DFT results

α-cristobalite SiO2(101) with 4.9 Q³ silanols/nm², Zr atom (in a molecule with no bond to the surface; bonded to 4 N) of intact adsorbed Zr(NEtMe)4, coverage 0.61 × 10¹⁴ cm⁻² / HSE06 ΔSCF on r2SCAN+rVV10 geometries (remark: not checked against measurements; at best metastable, as a reacted form is lower; less sure for a transition metal in a compound) / core-level Zr 3d5/2 binding-energy shift (relative to Zr bonded to 4 N in gaseous Zr(NEtMe)4): 0.30 eV